Simulation summary

Lu4Se5S in P-1 was studied in SCAN+rVV10 (remark: doubtful: the cell isn't fully relaxed), where its atomic volume equals 25.6 Å^3/atom.
Within DFT (PBEsol), Hf2N2Se in P6_3/mmc ((0001) in-plane biaxial strain of +0.75%) is found to have an atomic volume of 14.8 Å^3/atom.
Mg2HfO4 in C2/m ((100) in-plane biaxial strain of -1.5%) was studied in r2SCAN meta-GGA, where its strain-induced change in total energy equals 4.822 meV atom⁻¹ and its mean in-plane stress σ∥ (positive = tensile) equals -4.055 GPa.
half-Heusler MgPtSb in F-43m was studied in TM, where its density of states N(E) averaged over approximately EF ± 0.4 eV equals 0.420 states/eV per atom.
Within HSE12s, IrPdCuGa in F-43m (under 2.5 GPa pressure) is found to have a computed bandgap of 0.00 eV.
Within MVS, Sr2Y2CuAgSe6 in Amm2 is found to have a conduction-band effective mass of 0.66 m_e.
Ag2AuTeSe3Br in Cm was studied in DFT (PBEsol) (remark: doubtful: the gap is so narrow that the bands may be inverted), where its directional harmonic mean hole mass ⟨1/mh*⟩⁻¹ equals 0.380 m_e.
Cd5Se3Te2 in Imm2 ((010) in-plane biaxial strain of +0.8%) was studied in HSE06 hybrid DFT, where its longest Cd bond length in the first coordination shell equals 2.844 Å and its strain perpendicular to the (010) plane equals -0.714 %.
K2OsZnC6N6 in Fm-3m was studied in DFT (PBEsol), where its absorption edge at α = 10 μm⁻¹ equals 4.432 eV, its R at 589 nm equals 9.699 %, its refractive index at 589 nm equals 1.905, its absorption index k at 589 nm equals 0.000, its refractive index at 193 nm equals 1.732 and its absorption index k at 193 nm equals 0.310.
Pt2Cu3 in R-3m ((0001) in-plane biaxial strain of +2.4%) was studied in MEAM (force field), where its strain-induced change in total energy equals 12.82 meV atom⁻¹ and its mean in-plane stress σ∥ (positive = tensile) equals 5.957 GPa.
CdSc2ZrO in P4/mmm was studied in r2SCAN meta-GGA, where its min. optical phonon freq. at Γ (imag. as negative) equals 130.0 cm-1, its basal-plane ρe-ph at 300 K equals 31.48 uOhm cm, its phonon contribution to the c-axis resistivity at 300 K equals 26.42 uOhm cm, its e-ph coupling constant equals 0.315 and its electron mean free path λ (300 K) equals 6.191 nm.
Within HSE06 hybrid DFT, manganese hexafluorotitanate in Fm-3m (+2% [111] uniaxial strain, lateral dimensions fixed) (remark: without LO-TO splitting) is found to have a top zone-centre optical mode of 648 cm-1.
Within r2SCAN meta-GGA, BaSr5S2Se4 in C2/m is found to have a ΔEf of -2.40 eV per atom.
arsenopyrite-type RuAsS was studied in DFT (PBEsol), where its atomic volume equals 15.9 Å^3/atom.
Within r2SCAN+rVV10+SOC, La4Ti3O12 in R-3 ((11-20) in-plane biaxial strain of -1.2%) is found to have a strain-induced change in total energy of 3.513 meV atom⁻¹ and a mean in-plane stress σ∥ (positive = tensile) of -3.925 GPa.
Within GW (G0W0@r2SCAN), B3As2Sb in P3m1 (-1.5% biaxial strain in the (10-10) plane) is found to have a computed smallest direct gap of 2.278 eV.
Within HSE06 hybrid DFT, cadmium metastannate in P2_1/m is found to have an atomic volume of 15.1 Å^3/atom.
Within r2SCAN meta-GGA, In3AlSe6 in R3 (on the lattice of In3AlS6) is found to have a min. optical phonon freq. at Γ (imag. as negative) of 52.80 cm-1.
scheelite-type YVO4 in I41/a was studied in AM05, where its min. optical phonon freq. at Γ (imag. as negative) equals 146.6 cm-1.
Within r2SCAN+rVV10, Sr2Zn2In2GaSn3 in C2 is found to have a density of states N(E) averaged over approximately EF ± 0.2 eV of 0.255 states/eV per atom.
Within WC, Mg4RhCd in P4/mmm is found to have a density of states N(E) averaged over approximately EF ± 0.2 eV of 0.334 states/eV per atom.
Tl2HgSiSe4 in I-42m (under 2 GPa pressure) was studied in HISS+SOC, where its computed smallest direct gap equals 1.175 eV.
scandium niobate in Cmc2_1 ((001) in-plane biaxial strain of +1.6%) was studied in HSE06 hybrid DFT, where its strain perpendicular to the (001) plane equals -0.792 %.
Within r2SCAN meta-GGA, MgZn8 in I4/mmm is found to have an atomic volume of 14.9 Å^3/atom.